Calculated properties

## BiHfMg, (100)-oriented slab, ~11 Å thick ({110} of the parent tetragonal lattice), outermost Mg replaced by Cd
DFT-PBEsol results
work function Φ: 4.1 eV

## Pd4Te [P-421c], (110) surface, 3.8 Å film
DFT-PBEsol results
work function Φ: 4.9 eV

## (100) Ru2Mg2P surface [P4/mbm], 6.0 Å thin film
DFT (LDA) results
work function Φ: 3.9 eV

## (100) AlPdMg4 surface [I422], 16.8 Å thin film
DFT-HSE06 results
work function Φ: 3.5 eV